Simulation summary

| Crystal | System | Method | Remark | Gallium-69 contact hyperfine constant [MHz] | Dipolar hyperfine coupling T(⁶⁹Ga) (A∥ = A_iso + 2T) [MHz] |
|---|---|---|---|---|---|
| GaN | complex formed by aluminum at the gallium position and magnesium at the gallium position, charge 0, spin 1/2, about C1 symmetry, nucleus: Ga with 4 N at 1.91 to 1.96 Å, 5.0 Å from the atom with the most spin | DD-PBE0 on HSE06 geometries | may not be the lowest state of this charge; not fully relaxed; the cell is far too small for this state; the isotropic part lacks core polarization | -26.2 | 1.62 |